DFT results

LiGa(NH₂)₄ in P2₁, no. 4 by r²SCAN+rVV10 -> quadrupole coupling size (Ga) 4.76 MHz, highest NQR line (Ga) 2.63 MHz
Y₂RhIr₄B₄ in Fmmm, no. 69 by r2SCAN -> quadrupole coupling size (B) 0.851 MHz, highest NQR line (B) 0.451 MHz
PdAu₅Zn₂ in Pbam, no. 55 by r2SCAN -> quadrupole coupling size (Zn) 0.972 MHz, highest NQR line (Zn) 0.283 MHz
TaAlGe in Fdd2, no. 43 by r2SCAN -> quadrupole coupling size (Al) 9.63 MHz, highest NQR line (Al) 2.86 MHz, field gradient Vzz (Ge) -9.16 ×10²¹ V/m², field gradient's asymmetry (Ge) 0.20, quadrupole coupling size (Ge) 43.4 MHz, highest NQR line (Ge) 7.21 MHz